Computed values

TiSi [Pnma], vacancy-mediated migration of Ag, substituting for Ti, with an Ti vacancy partner, cell setting b < c < a, rich conditions bounded by the elemental phases or by spontaneous vacancy formation, other compounds neglected; r2SCAN (remark: this method missed its lab check; diffusion in real samples may be far faster); Q with thermal equilibrium vacancies (Ti-rich limit) 6.29 eV; Q with thermal equilibrium vacancies (Si-rich limit) 4.68 eV